compound & space group & system & functional & remark & result \\
\hline
RbMgRhCl6 & P312 & (11-20) surface, 12.5 Å film & TM & - & valence band maximum below the vacuum level 6.59 eV \\
Rh2Si & Pnma & Ga substituting for Si, 1 in 8 & PET-OMat-S (machine-learned potential) & - & substitution energy E_sub 0.92 eV \\
Mn2PtPd(110) surface & Pmmm & 4.4-Å-thick slab & PBEsol+SOC & not the ground state & magnetic moment 2.27 Bohr magnetons per atom \\
Mg2AuAg(110) surface & Fm-3m & 6.9-Å-thick slab & SevenNet-l3i5 (machine-learned potential) & - & γ_surf 0.65 J/m² \\
Ta6W5Ru & Immm & neutral hydrogen interstitial (H_{i}), cell size N_atoms = 24 & r2SCAN & - & density of states N(E) averaged over approximately EF ± 0.4 eV 0.481 states/eV per atom \\
NiCuAl & I4mm & (110) surface, 6.2 Å film & LDA & - & work function 4.90 eV \\
SrCa2Au & P4mm & - & LDA & - & density of states N(E) averaged over approximately EF ± 0.4 eV 0.836 states/eV per atom \\
BeCN2 & I-42d & (110) surface, 10.9 Å film & r2SCAN & - & γ_surf 0.32 J/m² \\
CsZnI3 & C2/m & - & HSE06 & - & calculated minimum direct energy gap 4.189 eV; directional harmonic mean hole mass ⟨1/mh*⟩⁻¹ 0.766 m0 \\
Rh3Pt & P4/mmm & (110) surface, 7.6 Å film & r2SCAN & - & avg. NN distance rNN 2.642 angstrom; separation of the film's two opposite outermost atomic planes 5.680 angstrom; minimum distance between any two atoms 2.606 angstrom \\
Y3Fe2Ge7 & P2/m & - & LDA & - & density of states N(E) averaged over approximately EF ± 0.4 eV 0.582 states/eV per atom \\
Hf4Zr3Ti & Pmn21 & - & MN12-L & - & density of states N(E) averaged over approximately EF ± 0.4 eV 0.918 states/eV per atom \\